First-principles data

Crystal & Space group & Case & Method & Remark & Result \\
\hline
amorphous multicomponent oxide with In, Ga and Zn cations in a mole ratio of 10:1:1 & - & O atom (of a hydroxyl; neighbours In at 2.24 Å (which has 6 O), In at 2.32 Å (3 O), In at 2.38 Å (6 O); H at 0.984 Å; 0.98 Å from the defect) at interstitial H (charge -1; as a hydroxyl; nearest metals In at 2.4 Å, In at 2.5 Å, In at 2.6 Å, In at 2.9 Å and In at 3.1 Å) & HSE06 on r²SCAN geometries & such values missed their lab check; a learned potential made the glass; it may ionize in a larger cell; metals trap two of the electrons, and in HSE06 such forms are almost never as stable as charge +1 & ¹⁷O quadrupole coupling constant (C_Q) -5.20 MHz; quadrupolar asymmetry 0.24 \\
gaseous NbF2Cl & - & name: chlorodifluoroniobium & CCSD(T)//ωB97X-D3(BJ) & not checked against measurements; a ground state's spin is unsure & adiabatic electron affinity 1.29 eV; anion vertical electron detachment energy (VEDE) 1.83 eV \\
MgCp2 adsorbed on Mo(110), with half a layer of O in threefold hollows (2×1) & - & undissociated, 0.89 molecules/nm² & r²SCAN+rVV10 & not checked against measurements; partly dissociated, with a bond stretched by over 18% & ΔE_ads (negative means binding) -1.88 eV \\
β-Si3N4(0001) with surface group densities of 6.0 nm⁻² (OH) and 6.0 nm⁻² (NH) & - & reaction O-H* + MoO2Br2 → O-MoOBr2(OH)*, in-plane cell area 1.50 nm² & HSE06-D3(BJ)//r²SCAN+rVV10 & r2SCAN+rVV10 missed its lab check on barriers; a lower path may exist; the slab has a lower form & barrier height measured from the adsorbed state 1.44 eV; transition-state energy referenced to the reactants at infinite separation 0.53 eV \\
amorphous multicomponent oxide with In, Ga and Zn cations in a mole ratio of 2:2:1 & - & Ga atom (bonded to 4 O at 1.85 to 1.90 Å), defect-free, melt-quenched sample 3 & r2SCAN meta-GGA & such values missed their lab check; a learned potential made the glass; the sign means little, as η is near 1 & ⁷¹Ga NMR quadrupolar coupling parameter C_Q 13.9 MHz; quadrupolar asymmetry 0.95 \\
surface reaction CH2CO* + O* ⟶ CHCO* + OH* on the Ru(10-11) slab & - & - & optB88-vdW//rev-vdW-DF2 & the same calculation in rev-vdW-DF2 missed its lab check & E_TS − E_IS, with the reactants adsorbed separately as the initial state 1.51 eV \\
the gas-phase reaction YCp3(PMe3) → YCp3 + PMe3 & - & - & PBE0-D3(BJ) & - & Y-P bond length to the leaving ligand in the reactant 2.888 Å; summed Wiberg-Mayer bond order to the departing ligand 0.47; relaxed force constant of the bond that breaks 66 N/m; net Bader charge on the leaving group in the reactant 0.07 e; electronic dissociation energy to frozen fragments 114 kJ mol⁻¹ \\
gas-phase EI fragmentation pathway BClBr + e⁻ → BBr + Cl⁺ + 2e⁻ & - & - & PBE0-D3(BJ)//ωB97X-D3(BJ) & not checked against measurements & 0 K thermochemical threshold energy 16.82 eV \\
amorphous InGaZnO4 of low density (5.53 g/cm³) & - & In atom (bonded to 5 O at 2.03 to 2.50 Å), defect-free, quenched sample 6 & LAK on r²SCAN geometries & such values missed their lab check, which had only other elements; a learned potential made the glass & indium-115 quadrupolar coupling C_Q 305 MHz \\
(101)-oriented α-cristobalite SiO2 with a single-silanol surface concentration of 4.9 × 10¹⁴ cm⁻² & - & O atom (in C9H17HfN2O3; bonded to 2 O) of the adsorbed product of the step O-Hf(C5H5)(NMe2)2* + O3 → O-Hf(NMe2)2(C5H5O3)* (earlier: HfCp(NMe2)3 binds at O-H and loses NMe2 as HNMe2), 0.61 nm⁻² coverage & HSE06 ΔSCF on r²SCAN+rVV10 geometries & not checked against measurements; the product may have lower forms; less sure, as electrons probably drifted into a level that the hole pulls down & core-level O 1s binding-energy shift (relative to O bonded to 2 O in gaseous O3) -7.29 eV \\
CaAuGa & Pnma & after r2SCAN structural relaxation, unit cell with b < a < c & LAK + Boltzmann transport with a constant mean free path & the same calculation in r2SCAN missed its lab check; the mean Hall coefficient's sign depends on the scattering that is assumed & ordinary Hall coefficient for B ∥ a and ω_cτ ≪ 1 at 295 K (R_H < 0 for electrons) 0.449 ×10⁻¹⁰ m³/C; ordinary R_H (B ∥ b, B → 0, 295 K) -3.79 ×10⁻¹⁰ m³/C; ordinary weak-field Hall coefficient at 295 K with the field along the c axis (negative for electron-like carriers) -4.33 ×10⁻¹⁰ m³/C; low-field ordinary Hall constant at 295 K, averaged over field directions (positive if hole-like) -2.56 ×10⁻¹⁰ m³/C \\
Mg-doped polar orthorhombic HfO2 (Pca2₁) with Mg on 9.38% of cation sites and charge-compensating vacancies on 4.69% of O sites & - & fully relaxed (zero stress), one Hf29Mg3O61 SQS realization, single ferroelectric domain, Voigt axes 1 ∥ long lattice vector and 3 ∥ P counted from fluorite & r²SCAN+rVV10 & functionals disagree widely & clamped-ion contribution to the piezoelectric constant e33 0.49 C m⁻²; ionic contribution to the piezoelectric coefficient e33 -1.40 C m⁻² \\
one calcium adatom on unsupported graphene with a 555–777 reconstructed divacancy & - & transition-state structure for through-plane migration across the sheet & r²SCAN+rVV10 & - & absolute out-of-plane displacement from the sheet mid-plane 0.19 Å; Q_B(Ca) 1.43 e; Hirshfeld-partitioned spin magnetization on Ca 0.05 μB; total spin moment M_tot 0 μB; nearest-neighbour Ca–C distance 2.11 Å; energy cost of deforming the sheet 10.32 eV \\
tetragonal ZrO2 in P42/nmc with Al at 12.5% and Ti at 6.25% of the cation sites and O vacancies at 3.12% of the O sites for charge neutrality & - & zero stress, one Zr26Al4Ti2O62 special quasirandom structure (SQS) & DFT-LDA & the same calculation in r2SCAN+rVV10 missed its lab check & energy relative to the polar orthorhombic Pca2_1 phase -56.8 meV per formula unit \\
amorphous multicomponent oxide with In, Ga and Zn cations in a mole ratio of 2:3:1 & - & O atom (bonded to 1 Ga and 3 Zn at 1.83 to 2.19 Å), defect-free, melt-quenched sample 2 & r2SCAN meta-GGA & such values missed their lab check; a learned potential made the glass; the sign means little, as η is near 1 & ¹⁷O quadrupole coupling constant (C_Q) -2.51 MHz; quadrupolar asymmetry 0.94 \\
amorphous Ga-Zn oxide (Ga:Zn = 1:1) & - & Ga atom (neighbours O at 1.78, 1.83 and 1.87 Å; nearest metal Ga at 2.83 Å; 2.29 Å from the defect) at an O vacancy holding one H (charge 0; as H on metal; the missing O was bonded to 2 Ga and 1 Zn; nearest metals Zn at 1.9 Å, Ga at 1.9 Å, Ga at 2.3 Å, Zn at 3.3 Å and Ga at 3.3 Å) & r2SCAN meta-GGA & not checked against measurements; a learned potential made the glass; this method's Ga and In couplings were 30 to 70% too small in two measured radicals; the isotropic part lacks core polarization; this form is never the stable one in HSE06 & isotropic component of the ⁶⁹Ga hyperfine coupling tensor 493 MHz; ⁶⁹Ga hyperfine tensor principal component with the smallest absolute value 444 MHz; ⁶⁹Ga hyperfine tensor eigenvalue of second-largest magnitude 446 MHz; largest-magnitude ⁶⁹Ga A-tensor principal component 590 MHz \\
zinc-blende GaP & - & phosphorus-on-gallium antisite defect (P_Ga), q = +2 & r2SCAN meta-GGA & - & atoms-in-molecules (AIM) charge of one phosphorus atom 0.0 Å from the defect's center 0.03 e; average Bader charge of 4 P atoms 2.2 Å from the defect center -0.50 e; average Bader charge of 11 Ga atoms 3.9 Å from the defect center 0.80 e \\
Al adatom on Al/Ta-terminated D022 Al3Ta(112) & - & without surface reconstruction & DFT (PBEsol) & not checked against measurements; uses lower magnetic states in which it wasn't relaxed & effective formation energy (stoichiometric bulk reference, 300 °C) 0.65 eV \\
interstitial sulfur embedded within a suspended 2H-phase MoS2 monolayer subjected to 2% equibiaxial compression & - & - & r²SCAN+rVV10 + spin-orbit coupling & the same atoms are lower as another defect; such values missed their lab check & charge-state transition level (2+/+) referenced to the VBM -0.52 eV; charge-state transition level (2+/+) under the CBM 2.44 eV; (+2/+1) charge transition level relative to the vacuum level -6.55 eV; charge-state transition level (+/0) referenced to the VBM 0.59 eV; charge-state transition level (+/0) under the CBM 1.33 eV; (+1/0) charge transition level relative to the vacuum level -5.44 eV \\
the gas-phase ligand exchange Si(OCH3)4 + Al(CH3)3 → Si(CH3)(OCH3)3 + Al(CH3O)(CH3)2 & - & - & r²SCAN-D4//ωB97X-D3(BJ) & not checked against measurements & enthalpic barrier at 298 K from infinitely separated reactants along the singlet reaction path 14.7 kJ mol⁻¹ \\
corundum (Al2O3) & - & silicon dopant on an aluminum site next to the oxygen self-interstitial (Si_Al–O_i), charge-state-specific ground-state geometry & HSE06 hybrid DFT & not checked against measurements & formation energy change ΔE_form at the VBM for defect charge -1 and a -1.5% hydrostatic change in cell volume 177 meV; formation energy change ΔE_form at the VBM for defect charge -1 and a +1.5% hydrostatic change in cell volume -180 meV; strain-induced shift in formation energy under -2% in-plane biaxial strain on (001), q = -1, E_F = E_VBM 489 meV; strain-induced shift in formation energy under +2% in-plane biaxial strain on (001), q = -1, E_F = E_VBM -698 meV; ΔE_form (-1% strain, uniaxial stress ∥ [100], q = -1, E_F at VBM, most stable orientation) 53 meV; ΔE_form (+1% strain, uniaxial stress ∥ [100], q = -1, E_F at VBM, most stable orientation) -146 meV \\
the aqueous equilibrium [La(H2O)9]³⁺ + C2H6O7P2²⁻ ⇌ [La(C2H6O7P2)(H2O)6]⁺ + 3 H2O & - & ligand, in any protonation state: 1-hydroxyethane-1,1-diphosphonate & ωB97M-V/SMD//B3LYP-D4 with no outer waters & this method missed its lab check; the method's mean absolute error on like measurements is 8.1 log units & base-10 logarithm of the binding constant K at 25 °C 13.7; standard Gibbs free energy change for the reaction at 25 °C -78.2 kJ mol⁻¹ \\
GaAs (F-43m) with Mg on 6.25% of the Ga sites (1.4×10²¹ cm⁻³) & - & periodic array of neutral dopants, at the undoped r2SCAN lattice, no spin-orbit coupling & TASK on r²SCAN geometries & not checked against measurements & doping-induced valence band edge shift (aligned at the host cores) 0.093 eV; unfolded spectral weight of the valence band maximum 97 %; Mg contribution to the valence band maximum 0.6 %; host-core-aligned shift of the conduction band minimum (CBM) with doping 0.197 eV; conduction-band-edge spectral weight after doping 90 %; projection of the CBM state onto Mg 0.2 % \\
the gas-phase dissociation TiCl2(NH3) → TiCl2 + NH3 & - & - & ωB97M-V//ωB97X-D3(BJ) & not checked against measurements & bond cleavage energy at 0 K 1.26 eV \\